First-principles data

compound  symmetry  system  functional  result
trigonal TiWNbC3 (titanium tungsten niobium carbide)  P3m1, #156  -  DFT (r2SCAN)  D(E) averaged from about 0.2 eV below to about 0.2 eV above E$_{F}$ 0.361 states/eV per atom
Pd$_{3}$V  P6$_{3}$/mmc  -  OFR2  D(E) averaged from about 0.2 eV below to about 0.2 eV above E$_{F}$ 0.778 states/eV per atom; maximum local spin moment 1.420 Bohr magnetons
Rh3Ni  R-3m  -  DFT (LDA)  D(E) averaged from about 0.2 eV below to about 0.2 eV above E$_{F}$ 1.519 states/eV per atom; avg. Fermi velocity v$_{F}$ 3.757 10⁵ m/s; spin polarisation in the vicinity of the Fermi level -11.26 %; maximum local spin moment 0.386 Bohr magnetons
AgAu$_{4}$Sn  F$\bar{4}$3m  -  hybrid DFT (HSE06)  D(E) averaged from about 0.2 eV below to about 0.2 eV above E$_{F}$ 0.413 states/eV per atom
Ni$_{2}$Pd$_{3}$  C2/c  ↑↓↑↓ spin stacking of (001) planes  DFT-PBEsol  D(E) averaged from about 0.2 eV below to about 0.2 eV above E$_{F}$ 2.205 states/eV per atom; maximum local spin moment 0.655 Bohr magnetons; E − E(FM start) 70.36 meV per Ni atom
NbO$_{2}$  I4$_{1}$/amd  -3% equibiaxial strain in (001)  AM05  D(E) averaged from about 0.2 eV below to about 0.2 eV above E$_{F}$ 0.207 states/eV per atom
AuCuSc$_{3}$  P2/m  -  SCAN  D(E) averaged from about 0.2 eV below to about 0.2 eV above E$_{F}$ 0.782 states/eV per atom
Ba$_{2}$O$_{5}$Ti$_{2}$  Pmmm  -  vdW-DF-C09  D(E) averaged from about 0.2 eV below to about 0.2 eV above E$_{F}$ 0.371 states/eV per atom; maximum local spin moment 0.281 Bohr magnetons
Co$_{4}$NbPt  F$\bar{4}$3m  -  DFT (r2SCAN)  D(E) averaged from about 0.2 eV below to about 0.2 eV above E$_{F}$ 1.052 states/eV per atom; spin polarisation in the vicinity of the Fermi level -66.74 %; maximum local spin moment 1.891 Bohr magnetons
F$_{6}$NiRu  R$\bar{3}$  same cell size and shape as FeNiF$_{6}$  MS-PBEl  D(E) averaged from about 0.2 eV below to about 0.2 eV above E$_{F}$ 0.646 states/eV per atom; spin polarisation in the vicinity of the Fermi level -100 %; maximum local spin moment 1.764 Bohr magnetons
Ba2RhPdSn4  Amm2  at 3 GPa  DFT-PBEsol  D(E) averaged from about 0.2 eV below to about 0.2 eV above E$_{F}$ 0.428 states/eV per atom
Ir$_{2}$Pd$_{3}$RuSi$_{3}$  Amm2  -  LAK  D(E) averaged from about 0.2 eV below to about 0.2 eV above E$_{F}$ 0.490 states/eV per atom